Within r2SCAN, a neutral Ca vacancy defect (Vac_{Ca}) in tetragonal Ga₂PdPtCa in I4̄m2 (25-atom cell) is found to have an electronic density of states near the Fermi level (within about 0.4 eV) of 0.442 states/eV per atom.